{"formula": "Ta2CuO6", "sg": "Immm", "case": "W atom occupying a Ta lattice site, substitution level 1/8", "xc": "GGA-PBEsol", "total spin moment ms of the cell [μ_B]": 3, "maximum local spin moment [μ_B]": 0.485}
{"formula": "Zn3S2Se", "sg": "P3m1", "case": "Bi substituting for Se, 1 in 4", "xc": "DFT-LDA", "remark": "doubtful: the moment doesn't fit the electron count, so bands are partly filled on this k-mesh", "total spin moment ms of the cell [μ_B]": 0.556, "maximum local spin moment [μ_B]": 0.254}
{"formula": "1T-TiSe2", "sg": "P-3m1", "case": "Mo substituting for Ti, 1 in 9", "xc": "HSE03", "total spin moment ms of the cell [μ_B]": 2.634, "maximum local spin moment [μ_B]": 1.869}
{"formula": "HgCd5Se6", "sg": "Cm", "case": "As atom occupying a Se lattice site (site 4 of 6), substitution level 1/18", "xc": "r2SCAN meta-GGA", "remark": "doubtful", "total spin moment ms of the cell [μ_B]": 0.499, "maximum local spin moment [μ_B]": 0.147}
{"formula": "AgNCO", "sg": "P21/m", "case": "P atom occupying an O lattice site, substitution level 1/8", "xc": "N12", "total spin moment ms of the cell [μ_B]": 1, "maximum local spin moment [μ_B]": 0.184}
{"formula": "NiCsC3N3S3", "sg": "P21/c", "case": "neutral vacant C site (site 3 of 3), 44-atom host supercell", "xc": "r2SCAN meta-GGA", "remark": "doubtful: the cell isn't fully relaxed", "total spin moment ms of the cell [μ_B]": 8, "maximum local spin moment [μ_B]": 1.602}
{"formula": "Cu2Ce2Mg", "sg": "P4/mbm", "case": "Ag atom occupying a Mg lattice site, substitution level 1/6", "xc": "MGGAC", "remark": "doubtful: the cells may be in different spin or electronic states, so their differences needn't come from the stated change", "total spin moment ms of the cell [μ_B]": 13.75, "maximum local spin moment [μ_B]": 1.040}
{"formula": "CoAsO4", "sg": "Pnc2", "case": "neutral Co-on-As antisite, 48-atom host supercell", "xc": "r2SCAN meta-GGA", "total spin moment ms of the cell [μ_B]": 2, "maximum local spin moment [μ_B]": 0.320}
{"formula": "Al5As3Se3", "sg": "Pm", "case": "neutral vacant As site (site 2 of 2), 33-atom host supercell", "xc": "r2SCAN meta-GGA", "total spin moment ms of the cell [μ_B]": 1.001, "maximum local spin moment [μ_B]": 0.093}
{"formula": "RhNiF6", "sg": "R-3", "case": "neutral vacant F site, 32-atom host supercell", "xc": "r2SCAN+rVV10", "total spin moment ms of the cell [μ_B]": 11, "maximum local spin moment [μ_B]": 1.820}
{"formula": "Ga2TiF8", "sg": "C2/m", "case": "Pb atom occupying a Ga lattice site, substitution level 1/6", "xc": "r2SCAN meta-GGA", "total spin moment ms of the cell [μ_B]": 1, "maximum local spin moment [μ_B]": 0.497}
{"formula": "SnCl2", "sg": "C2/m", "case": "neutral vacant Cl site (site 2 of 3), 27-atom host supercell", "xc": "rVV10", "total spin moment ms of the cell [μ_B]": 1, "maximum local spin moment [μ_B]": 0.257}
{"formula": "CaIrO3-type MgSiO3", "case": "Mn atom occupying a Si lattice site, substitution level 1/6", "xc": "TASK", "total spin moment ms of the cell [μ_B]": 3.003, "maximum local spin moment [μ_B]": 3.021}
{"formula": "cation-ordered rock-salt NbLi3O4", "case": "Sc atom occupying a Nb lattice site, substitution level 1/4", "xc": "GGA-PBEsol", "total spin moment ms of the cell [μ_B]": 2, "maximum local spin moment [μ_B]": 0.390}
{"formula": "RbMnCl2Br", "sg": "I4/mcm", "case": "neutral Cl vacancy, 30-atom cell", "xc": "r2SCAN meta-GGA", "remark": "doubtful", "total spin moment ms of the cell [μ_B]": 0.020, "maximum local spin moment [μ_B]": 4.350}
{"formula": "delafossite ScCuO2", "sg": "R-3m", "case": "Ti substituting for Sc, 1 in 13", "xc": "AK13", "total spin moment ms of the cell [μ_B]": 1, "maximum local spin moment [μ_B]": 0.914}
{"formula": "Cd4ZnSeTe4", "sg": "I-4m2", "case": "neutral Te-on-Cd antisite (next to 2 Se and 2 Te), 30-atom cell", "xc": "MS-B86bl", "total spin moment ms of the cell [μ_B]": 2, "maximum local spin moment [μ_B]": 0.577}
{"formula": "VNb3Te8", "case": "Sb atom occupying a Te lattice site (next to 2 Nb and 1 V) in a sheet, 12.5% Sb substitution", "xc": "HSE06 hybrid DFT", "remark": "not the ground state", "total spin moment ms of the cell [μ_B]": 1.961, "maximum local spin moment [μ_B]": 2.021}
{"formula": "spinel Cr2CdS4", "sg": "Fd-3m", "case": "P atom occupying a S lattice site, 12.5% P substitution", "xc": "r2SCAN meta-GGA", "total spin moment ms of the cell [μ_B]": 11.02, "maximum local spin moment [μ_B]": 3.055}
{"formula": "2H delafossite CuYO2", "case": "Ta atom occupying an Y lattice site, 12.5% Ta substitution", "xc": "r2SCAN meta-GGA", "remark": "doubtful", "total spin moment ms of the cell [μ_B]": 0.188, "maximum local spin moment [μ_B]": 0.376}
{"formula": "NiCs2P2S6", "sg": "P21/c", "case": "neutral P-on-Ni antisite, 44-atom host supercell", "xc": "r2SCAN meta-GGA", "total spin moment ms of the cell [μ_B]": 5, "maximum local spin moment [μ_B]": 1.454}
{"formula": "In4P2AsSb", "sg": "P3m1", "case": "Ge atom occupying an In lattice site (next to 3 P and 1 Sb), substitution level 1/16", "xc": "GGA-PBEsol", "remark": "doubtful: the moment doesn't fit the electron count, so bands are partly filled on this k-mesh", "total spin moment ms of the cell [μ_B]": 0.563, "maximum local spin moment [μ_B]": 0.065}
{"formula": "LiB6C", "sg": "Amm2", "case": "neutral vacant B site (site 3 of 5), 64-atom host supercell", "xc": "GGA-PBEsol", "remark": "doubtful", "total spin moment ms of the cell [μ_B]": 0.329, "maximum local spin moment [μ_B]": 0.022}
{"formula": "Y3Fe4Ga4", "sg": "I-42m", "case": "neutral Ga vacancy, 33-atom cell", "xc": "HSE06 hybrid DFT", "remark": "doubtful: the cells may differ in a second way, such as a distortion that only some of them made, so their differences needn't come from the stated change", "total spin moment ms of the cell [μ_B]": 32.75, "maximum local spin moment [μ_B]": 3.125}
{"formula": "Co3Fe2Ge", "sg": "P-3m1", "case": "neutral Co-on-Fe antisite, 36-atom host supercell", "xc": "GGA-PBEsol", "total spin moment ms of the cell [μ_B]": 56.58, "maximum local spin moment [μ_B]": 2.793}
{"formula": "Mn7Cr2Hf3", "sg": "C2/m", "case": "neutral Mn-on-Hf antisite (20-fold site), 36-atom host supercell", "xc": "r2SCAN meta-GGA", "remark": "doubtful: the cell may not be fully relaxed", "total spin moment ms of the cell [μ_B]": 44.16, "maximum local spin moment [μ_B]": 4.162}
{"formula": "Bi4SnS7", "sg": "P-3m1", "case": "As atom occupying a S lattice site (site 2 of 4), substitution level 1/21", "xc": "DFT-LDA", "remark": "doubtful: the moment doesn't fit the electron count, so bands are partly filled on this k-mesh", "total spin moment ms of the cell [μ_B]": 0.744, "maximum local spin moment [μ_B]": 0.150}
{"formula": "NiYO3", "sg": "R-3c", "case": "neutral vacant Y site, 40-atom host supercell", "xc": "HSE06 hybrid DFT", "total spin moment ms of the cell [μ_B]": 5, "maximum local spin moment [μ_B]": 1.147}
{"formula": "VInBaF6", "sg": "P3m1", "case": "neutral He interstitial, 27-atom host supercell", "xc": "r2SCAN meta-GGA", "total spin moment ms of the cell [μ_B]": 6, "maximum local spin moment [μ_B]": 1.635}
{"formula": "ZnTe", "sg": "P6422", "case": "W substituting for Zn, 1 in 12", "xc": "r2SCAN+D3(BJ)-ATM", "total spin moment ms of the cell [μ_B]": 4, "maximum local spin moment [μ_B]": 2.692}
{"formula": "AgKCO3", "sg": "Ibca", "case": "F atom occupying an O lattice site (4-fold site), substitution level 1/12", "xc": "GGA-PBEsol", "remark": "doubtful: the moment doesn't fit the electron count, so bands are partly filled on this k-mesh", "total spin moment ms of the cell [μ_B]": 0.646, "maximum local spin moment [μ_B]": 0.054}
{"formula": "Nb2GaC MAX phase", "sg": "P63/mmc", "case": "Fe substituting for Ga, 12.5% Fe", "xc": "WC", "remark": "doubtful", "total spin moment ms of the cell [μ_B]": 2.491}